Calculated properties

[r2SCAN molecular dynamics] bare Ir(100), recoil ejection of Ir from the surface, kick along the outward normal to the Ir atom, which has 8 Ir-Ir bonds to the surface and is outermost, 1.18 nm² cell at 0 K (remark: not checked against measurements): estimated final outward KE of ejected Ir following a recoil of 9.032 eV = 0.50 eV, estimated final outward KE of ejected Ir following a recoil of 11.46 eV = 2.96 eV